Formula & Case & Theory & Remark & Result \\
\hline
substrate-free Hf0.5Zr0.5O2 film 8 cation layers thick, cut parallel to the (112) plane of the tetragonal P42/nmc crystal & Miller indices referred to a 3.6 × 3.6 × 5.2 Å cell, alternating Hf and Zr planes, 2 H2O adsorbed per 37 Å² cell on each surface & r2SCAN+rVV10 & not checked against measurements; it may have no barrier to the lower form; sensitive to the arrangement of H; only metastable & percentage change from bulk in the separation of cation layers 1 and 2 (labelled from the surface whose vacuum level is higher) -6.5 %; percentage change from bulk in the separation of cation layers 2 and 3 (labelled from the surface whose vacuum level is higher) 5.6 %; percentage change from bulk in the separation of cation layers 3 and 4 (labelled from the surface whose vacuum level is higher) -1.3 %; percentage change from bulk in the separation of cation layers 4 and 5 (labelled from the surface whose vacuum level is higher) 1.0 %; percentage change from bulk in the separation of cation layers 5 and 6 (labelled from the surface whose vacuum level is higher) -0.5 %; percentage change from bulk in the separation of cation layers 6 and 7 (labelled from the surface whose vacuum level is higher) 4.3 % \\
freestanding (010) film of orthorhombic TiO2 (brookite, space group Pbca) with a thickness of 6 cation layers & indexed with a = 9.2 Å, b = 5.4 Å, c = 5.1 Å, coverage of 2 H2O per 47 Å² on each surface & r2SCAN+rVV10 & not checked against measurements & expansion (+) or contraction (−) of the 1–2 cation layer spacing relative to bulk (numbering starts at the outermost layer, both faces averaged) -0.4 %; expansion (+) or contraction (−) of the 2–3 cation layer spacing relative to bulk (numbering starts at the outermost layer, both faces averaged) 0.1 %; expansion (+) or contraction (−) of the 3–4 cation layer spacing relative to bulk (numbering starts at the outermost layer, both faces averaged) 0.0 % \\
slab model of the antipolar orthorhombic Pbca ZrO2 (001) surface (free-standing, 2 cation layers) & Miller indices referred to a 10.1 × 5.3 × 5.1 Å cell, clean surface & r2SCAN+rVV10 & this method missed its lab check; the film left that phase as it relaxed, and what it became depends on the search & expansion (+) or contraction (−) of the 1–2 cation layer spacing relative to bulk (numbering starts at the outermost layer, both faces averaged) 9.3 % \\